{"formula": "clean InP(110)", "case": "recoil ejection of P from the surface, one trajectory with 6.791 eV imparted along the outward normal to P lying 0.01 Å below the uppermost atom and held to the surface by 3 P-In bonds, 1.47 nm² surface cell at 0 K", "xc": "r2SCAN molecular dynamics", "kinetic energy of the P along the normal (at 8.34 fs) [eV]": 6.07, "kinetic energy of the P along the normal (at 17.64 fs) [eV]": 4.45, "kinetic energy of the P along the normal (at 26.81 fs) [eV]": 3.02, "kinetic energy of the P along the normal (at 40.29 fs) [eV]": 1.87, "kinetic energy of the P along the normal (at 56.26 fs) [eV]": 1.25, "kinetic energy of the P along the normal (at 77.59 fs) [eV]": 0.88}
{"formula": "a shorted capacitor of polar (Pca21) Hf0.5Zr0.5O2 (001) between W(110) electrodes", "case": "8 cation planes thick, ordered alloy, bcc W strained to fit the film, abrupt single-domain model, polarization counted from cubic fluorite, with Mo in place of the metal of the electrode's first plane at its top interface", "xc": "LDA on r2SCAN+rVV10 geometries", "remark": "not checked against measurements", "difference between the polarities in the two interfaces' mean electron barrier (polarized up minus down) [eV]": -0.23, "energy difference between the polarities (polarized up minus down) [J/m²]": 0.13}
{"formula": "intermetallic Mo3Al", "sg": "Pm-3n", "case": "vacancy-mediated migration of beryllium, starting from Be_Mo + V_Mo, lowest-energy pair with Be moved to the Al site", "xc": "optB86b-vdW on r2SCAN geometries", "remark": "not checked against measurements; an upper bound; activation energies built on it missed their lab check", "migration barrier (in all three dimensions) [eV]": 2.68, "top of the highest hop in which the guest moves (above the lowest guest-vacancy pair) [eV]": 2.06}
{"formula": "monoclinic HfO2", "case": "tungsten-on-hafnium substitution paired with a carbon-on-oxygen substitution, charge -1, spin 1/2, on the O site with 4 Hf at a mean 2.20 Å, about C1 symmetry, nucleus: Hf with 6 O at 2.04 to 2.27 Å and 1 C at 2.26 Å, 3.24 Å from the atom with the most spin", "xc": "r2SCAN on HSE06 geometries", "net spin on the atom (in its Voronoi cell) [electrons]": -0.007}
{"formula": "niobium silicide (NbSi2)", "sg": "P6222", "case": "B at a vacancy trap on the Si sublattice, B adjacent to 7 Si and 5 Nb", "xc": "r²SCAN", "Bader charge of B [e]": -0.76, "Bader volume of B [Å³]": 11.9}
{"formula": "transition state of the gas-phase protolysis NbCp(CO)4 + N2H4 → Nb(NH2NH)(CO)4 + CpH", "case": "singlet reaction channel", "xc": "ωB97X-D3(BJ)", "Nb-C distance (breaking bond) [Å]": 2.74, "Nb-C Mayer bond order (breaking bond)": 0.63, "H-N distance (breaking bond) [Å]": 1.45, "H-N Mayer bond order (breaking bond)": 0.26, "Nb-N distance (forming bond) [Å]": 2.18, "Nb-N Mayer bond order (forming bond)": 1.01}
{"formula": "adsorbate-free rutile TiO2(110)", "case": "recoil ejection of O from the surface, PKA: O with 3 O–Ti bonds to the surface, depth from topmost atom: 1.11 Å, direction: outward normal, cell: 1.15 nm², temperature: 0 K", "xc": "r2SCAN molecular dynamics", "remark": "not checked against measurements; from the kinematics of one elastic head-on hit from behind, so not a sputtering threshold", "minimum He ion energy to give the threshold recoil [eV]": 16.5, "minimum Ne ion energy to give the threshold recoil [eV]": 10.7, "minimum Ar ion energy to give the threshold recoil [eV]": 13.0, "minimum Kr ion energy to give the threshold recoil [eV]": 19.7, "minimum Xe ion energy to give the threshold recoil [eV]": 27.3, "minimum electron energy to give the threshold recoil [keV]": 72.1}
{"formula": "(111) BaF2", "case": "reaction Ba(NMe2)2* → Ba vacancy + Ba(NMe2)2(g) at a top Ba atom (originally bonded to 7 F), cell area 1.48 nm²", "xc": "ωB97M-V//r2SCAN+rVV10", "remark": "not checked against measurements", "desorption energy of the etch product [eV]": 5.27}
{"formula": "amorphous oxide of Ga and Zn in the atomic ratio 1:1", "case": "Zn atom (bonded to 4 O; 3.64 Å from the defect) at interstitial H (charge -1; as H on metal; nearest metals Ga at 1.5 Å, Zn at 2.1 Å, Ga at 2.7 Å, Zn at 2.9 Å and Ga at 3.1 Å)", "xc": "HSE06 on r2SCAN geometries", "remark": "such values missed their lab check; a learned potential made the glass; usually not the lowest form at this charge", "quadrupole coupling C_Q of ⁶⁷Zn [MHz]": -21.0}
{"formula": "bond scission step CoH(PF3)4* → Co(PF3)4* + H* on the Co/Si-terminated (100) facet of CoSi at an initial coverage of 5.1 P* per nm²", "case": "A = 1.56 nm²", "xc": "harmonic transition-state theory on r2SCAN+rVV10//rev-vdW-DF2", "remark": "the same calculation in rev-vdW-DF2 missed its lab check on clean surfaces' barriers; the surface itself rearranges; the slab's lower magnetic state isn't used", "log10 of the backward rate constant in s⁻¹ (300 °C, per site at unit coverages)": 8.6}
{"formula": "C2/m β-Ga2O3 as a free-standing (100) film of 6 cation layers", "case": "indexed on a 12.2 × 3.0 × 5.8 Å cell, 2×1 cell, bare, doped with 1 Sn for Ga and 1 N for O per 35 Å² cell, dopants in the outermost cation layer", "xc": "PBEsol on r2SCAN+rVV10 geometries", "remark": "not checked against measurements", "solution energy (taking up rutile SnO2 and NH3 and giving off β-Ga2O3 and H2O) [eV per Sn]": 1.691, "change on doping in the vacuum-level step (face near the dopants minus far face) [eV]": 0.06}
{"formula": "wurtzite GaN", "sg": "P63mc", "case": "iridium-on-gallium substitution, charge +1, spin 1/2, about Cs symmetry, nucleus: Ir with 4 N at 1.97 to 2.00 Å, part of the defect and with the most spin", "xc": "HSE06", "remark": "transition-metal guests' couplings missed their lab check; the orbital term is left out, and may be large; the isotropic part lacks core polarization; in a test radical the isotropic part was over 25% off the all-electron value", "axial ¹⁹³Ir hyperfine coupling b (A∥ = a + 2b) [MHz]": 24.6}
{"formula": "splitting of adsorbed Ta(CH3O)(NH2) into adsorbed Ta(CH3O)(NH) and one hydrogen adatom on the nitrogen-terminated (10-11) plane of epsilon-phase TaN", "xc": "RPBE//rev-vdW-DF2", "remark": "this method puts whole depositions too far uphill", "reaction energy (each species adsorbed separately) [eV]": -0.96}
{"formula": "H-terminated Si(100)-(2×1) with one H per dimer atom", "case": "reaction Si-H* + AlH3(NMe3) → Si-AlH2(NMe3)* + H2 (ligand exchange on a hydrogen-ended surface), simulation cell of area 1.18 nm²", "xc": "HSE06-D3(BJ)//r2SCAN+rVV10 with a CCSD(T) cluster correction", "remark": "not checked against measurements; includes a rearrangement after desorption", "overall barrier (largest rise from any state to a later one, desorption included) [eV]": 1.50}
{"formula": "a-InGaZnO4 (low density, 4.75 g/cc)", "case": "Ga atom (neighbours O at 1.85, 1.86, 1.86 and 1.86 Å; nearest metal In at 2.97 Å; 3.5 Å from the defect) at an O vacancy holding one H (charge 0; as H on metal; the missing O was bonded to 1 In, 1 Ga and 1 Zn; nearest metals In at 2.1 Å, Zn at 2.1 Å, Ga at 3.0 Å, Ga at 3.5 Å and Zn at 3.7 Å)", "xc": "HSE06 on r2SCAN geometries", "remark": "not checked against measurements; a learned potential made the glass; this method's Ga and In couplings were 30 to 70% too small in two measured radicals; the isotropic part lacks core polarization; this form is never the stable one in HSE06", "isotropic ⁶⁹Ga hyperfine coupling [MHz]": 47.3, "principal ⁶⁹Ga hyperfine value (smallest in size) [MHz]": 46.3, "principal ⁶⁹Ga hyperfine value (middle in size) [MHz]": 47.6, "principal ⁶⁹Ga hyperfine value (largest in size) [MHz]": 48.1}
{"formula": "elementary step CH3CH2CH2* + * → CH3CH2CH* + H* on Rh(100)", "xc": "harmonic transition-state theory on r2SCAN+rVV10//rev-vdW-DF2", "remark": "the same calculation in rev-vdW-DF2 missed its lab check on barriers", "log10 of the forward rate constant in s⁻¹ (200 °C)": 11.3, "log10 of the forward rate constant in s⁻¹ (300 °C)": 11.6, "log10 of the forward rate constant in s⁻¹ (400 °C)": 11.9, "log10 of the backward rate constant in s⁻¹ (300 °C, per site at unit coverages)": 6.4}
{"formula": "an extra Bi atom in amorphous W4N", "case": "relaxed from the largest voids, mean over sites", "xc": "r²SCAN", "remark": "not checked against measurements; a learned potential made the glass; the glass settled further at some sites", "solution energy (against bulk Bi) [eV]": 3.34}
{"formula": "2H-AlN", "case": "zinc-on-aluminum substitution paired with a titanium-on-aluminum substitution, charge +1, spin 1/2, about Cs symmetry, nucleus: N with 3 Al at 1.85 to 1.88 Å and 1 Zn at 1.95 Å, 3.29 Å from the atom with the most spin, mean of 2 alike", "xc": "HSE06", "net p spin on the atom (in its PAW sphere) [electrons]": 0.049}
{"formula": "Nb4N3", "sg": "I4/mmm", "case": "In on Nb's site, the lowest of the inequivalent sites, rich limits set by the pure elements or spontaneous vacancies, ignoring other compounds", "xc": "optB86b-vdW on r2SCAN geometries", "remark": "not checked against measurements", "solution energy (Nb-rich, In from bulk In) [eV]": 3.64, "solution energy (N-rich, In from bulk In) [eV]": 1.63}
{"formula": "gaseous Ti(SMe)4", "case": "name: tetrakis(methanethiolato)titanium", "xc": "G0W0@ωB97X-D3(BJ)//ωB97X-D3(BJ)", "remark": "not checked against measurements", "binding energy of occupied level 7 (counted from the highest, with levels of like energy grouped) [eV]": 12.8, "binding energy of occupied level 8 (counted from the highest, with levels of like energy grouped) [eV]": 14.8, "binding energy of occupied level 9 (counted from the highest, with levels of like energy grouped) [eV]": 15.1, "binding energy of occupied level 10 (counted from the highest, with levels of like energy grouped) [eV]": 19.8, "binding energy of occupied level 11 (counted from the highest, with levels of like energy grouped) [eV]": 24.0}
{"formula": "amorphous HfO2 on monolayer WS2", "case": "O atom (bonded to 4 Hf at 2.08 to 2.41 Å; 4.6 Å from the defect's centre; 5.2 Å into the amorphous HfO2 from the other interface) at an O vacancy (charge +2; 4.2 Å into the amorphous HfO2 from the interface) in a stack", "xc": "HSE06 on HSE06+D3(BJ) geometries", "remark": "one small model of the interface", "intrinsic-atomic-orbital (IAO) charge of O (ground state) [e]": -0.80}
{"formula": "molybdenum carbide (Mo2C)", "sg": "Pbcn", "case": "cadmium-on-molybdenum substitution", "xc": "r²SCAN", "remark": "not checked against measurements", "solution energy (against bulk Cd and bulk Mo) [eV]": 2.72}
{"formula": "Si-substituted InAlP2 (P-4m2, 6.25% of In atoms replaced, dopant density 6.8×10²⁰ cm⁻³)", "case": "periodically doped ordered alloy, neutral impurities, r2SCAN cell parameters from before doping, excluding SOC", "xc": "r²SCAN", "remark": "not checked against measurements", "energy of the conduction valley at 0.21 of the way from Γ to Z relative to the band edge (undoped host) [eV]": 0.133, "change on doping in the energy of the conduction valley at 0.21 of the way from Γ to Z relative to the band edge [eV]": -0.050, "energy of the conduction valley at R relative to the band edge (undoped host) [eV]": 0.264, "change on doping in the energy of the conduction valley at R relative to the band edge [eV]": -0.114}
{"formula": "gaseous Rh(NH2)2", "case": "name: diamidorhodium", "xc": "binary-encounter-Bethe (BEB) theory on G0W0 levels//ωB97X-D3(BJ)", "remark": "not checked against measurements", "electron-impact ionization rate coefficient (Maxwellian electrons, kT = 2 eV) [m³/s]": 8.7e-16, "electron-impact ionization rate coefficient (Maxwellian electrons, kT = 3 eV) [m³/s]": 5.2e-15, "electron-impact ionization rate coefficient (Maxwellian electrons, kT = 5 eV) [m³/s]": 2.6e-14, "electron-impact ionization rate coefficient (Maxwellian electrons, kT = 10 eV) [m³/s]": 1.1e-13}
{"formula": "interstitial O near the interface of amorphous Al2O3 on amorphous InGa3Zn2O8", "case": "4.4 Å into the amorphous InGa3Zn2O8 from interface 1, bonded to 1 In + 2 O at charge +2, bonded to 1 Ga + 1 In + 1 Zn at charge -2", "xc": "HSE06", "remark": "one site in one model; its depth differs with its charge; this method missed its lab check; includes rebonding", "vertical level above valence band of amorphous InGa3Zn2O8 (charge +1 to 0) [eV]": 3.12, "relaxation energy after the vertical transition (charge +1 to 0) [eV]": 1.90, "mass-weighted displacement ΔQ between the charge states (+1/0) [amu^½ Å]": 13.7}
{"formula": "gaseous V(NtBu)F3", "case": "name: (tert-butylimido)trifluorovanadium", "xc": "G0W0@ωB97X-D3(BJ)//ωB97X-D3(BJ)", "remark": "not checked against measurements", "binding energy of occupied level 1 (counted from the highest, with levels of like energy grouped) [eV]": 11.0, "binding energy of occupied level 2 (counted from the highest, with levels of like energy grouped) [eV]": 13.1, "binding energy of occupied level 3 (counted from the highest, with levels of like energy grouped) [eV]": 13.5, "binding energy of occupied level 4 (counted from the highest, with levels of like energy grouped) [eV]": 13.9, "binding energy of occupied level 5 (counted from the highest, with levels of like energy grouped) [eV]": 14.2, "binding energy of occupied level 6 (counted from the highest, with levels of like energy grouped) [eV]": 14.5}
{"formula": "bare Mo(110)", "case": "surface Mo atom (bonded to 10 Mo, and to 2 C of the adsorbate; 0.1 Å above the adsorbate-free surface's top heavy atom; one of 2 alike) beside intact adsorbed (benzene)(1,3-cyclohexadiene)ruthenium, coverage 0.89 per nm²", "xc": "r2SCAN ΔSCF on r2SCAN+rVV10 geometries", "remark": "its lab check passed, but had no case like this; partly dissociated, with a bond stretched by over 18%", "core-level Mo 3d5/2 binding energy (from the Fermi level, calibrated to one measured line) [eV]": 227.67, "core-level Mo 3d5/2 binding-energy shift (relative to the substrate's own line) [eV]": -0.22, "initial-state part of the Mo 3d5/2 shift (relative to the substrate's own line) [eV]": -0.17, "final-state (screening) part of the Mo 3d5/2 shift (relative to the substrate's own line) [eV]": -0.05}
{"formula": "hydroxylated wurtzite ZnO(0001), with 5.6 bridging OH per nm²", "case": "Hf atom (bonded to 4 Cl, and to O of the surface) of intact adsorbed HfCl4, coverage 0.92 per nm²", "xc": "PBEsol ΔSCF on r2SCAN+rVV10 geometries", "remark": "not checked against measurements; the slab has an unscreened polarization field; a bond of the surface opens; less sure, as electrons probably drifted into a level that the hole pulls down; less sure for a transition metal in a compound", "core-level Hf 4f7/2 binding-energy shift (relative to Hf bonded to 4 Cl in gaseous HfCl4) [eV]": -4.07}
{"formula": "zinc blende ZnS", "sg": "F-43m", "case": "sodium-on-zinc substitution, charge -1, atom: S with 3 Zn at 2.28 Å and 1 Na at 2.55 Å, 2.6 Å from the defect", "xc": "HSE06 ΔSCF on r2SCAN geometries", "remark": "such values missed their lab check, which had only other elements", "core-level S 2p binding-energy shift (relative to the perfect crystal) [eV]": -1.01}
{"formula": "intermetallic ScAl", "sg": "Pm-3m", "case": "vacancy-mediated migration of iridium, substitutional on the Sc site, paired with a Sc vacancy, chemical potentials limited by the elemental phases or spontaneous vacancy formation, competing compounds neglected", "xc": "r²SCAN", "remark": "this method missed its lab check; may not be converged with the cell's size; diffusion in real samples may be far faster", "activation energy of diffusion with equilibrium vacancies (Sc-rich) [eV]": 2.48, "activation energy of diffusion with equilibrium vacancies (Al-rich) [eV]": 1.50}
{"formula": "α-Al2O3(0001) bearing 15.3 bridging OH per nm² (hydroxylated)", "case": "reaction O-H* + SnMe4 → O-SnMe3* + CH4 (first ligand exchange), simulation cell of area 1.37 nm²", "xc": "r2SCAN+rVV10", "zero-point correction to the activation barrier (from the adsorbed state) [eV]": -0.16, "zero-point correction to the transition-state energy (relative to the separated reactants) [eV]": -0.15, "zero-point correction to the adsorption energy before reaction [eV]": 0.00, "zero-point correction to the reaction energy (from the separated reactants to the separated products) [eV]": -0.06}
{"formula": "interstitial H near the amorphous SiO2/β-Ga2O3(-201) interface", "case": "site in a-SiO2 at 1.5 Å from interface no. 2, bound to 1 O in the +1 state and to 1 Ga in the -1 state", "xc": "HISS", "remark": "one site in one model; the same calculation in HSE06 missed its lab check", "transition level above valence band of β-Ga2O3 (+1/-1) [eV]": 4.44}